DFT results

the gas-phase reaction GeH3(nPr) → GeH4 + propene / ωB97M-V//PBE0-D3(BJ) (remark: not checked against measurements) / ΔH_rxn at 298 K 98.7 kJ/mol / Gibbs free energy change of the reaction at 298 K and 1 bar 57 kJ/mol / Gibbs free energy change of the reaction at 500 K and 1 bar 27 kJ/mol / Gibbs free energy change of the reaction at 700 K and 1 bar -2 kJ/mol
gas-phase reaction SiF(CH3)3 → SiF(CH2)(CH3)2 + H / optB88-vdW//PBE0-D3(BJ) (remark: not checked against measurements) / Δ_rH(298 K) 419.3 kJ/mol